{"formula": "YCuSi3", "sg": "P2/m", "case": "(110) surface, 8.4 Å film", "xc": "OFR2", "near-Fermi-level density of states (DOS, window half-width ≈ 0.2 eV) [states/eV per atom]": 0.233}